With LDA, we obtain for the (110) surface of In (space group Im-3m) (7.9 Å film) (remark: doubtful: it includes the strain energy of another functional's geometry) a surface energy σ of 0.45 J/m^2. In the lab, In (I4/mmm) shows a mean surface energy of 0.63 J/m² (generally measured just below melting point).
With PBE, we obtain for a (1 0 0) slab of lithium lanthanum vanadium oxide LiLaVO4 (space group P4/nmm) (film thickness 7.6 Å) a surface energy σ of 0.72 J/m^2.
With PBE, we obtain for tungsten diphosphide(0 1 0) surface (space group Cmc21) (film thickness 11.1 Å) (remark: doubtful: it includes the strain energy of another functional's geometry) a surface energy σ of 1.41 J/m^2.
Calculations on a (10-10) slab of Co-Ni compound CoNi (space group R-3m) (film thickness 5.6 Å) with optB88-vdW yield a surface energy σ of 2.92 J/m^2.